First-principles data

Si-rich hydrogenated amorphous silicon nitride (a-SiN:H, 13 at.% H, Si52N56H16 supercell), reaction Si-H + HCl → Si-Cl + H2 of one molecule with one Si-H bond, at one 1.49 Å bond picked as typical, with the attacked Si bonded to 1 H, 1 N and 2 Si, and the leaving H to 1 Si, with the molecule beside it, before it reacts | r2SCAN+rVV10 (remark: the glass is a bond-switching model) | distance from the attacked Si to the leaving H: 1.48 Å | distance from the attacked Si to the molecule's Cl: 3.90 Å | distance from the molecule's Cl to the transferred H: 1.31 Å | distance from the leaving H to the transferred H: 2.97 Å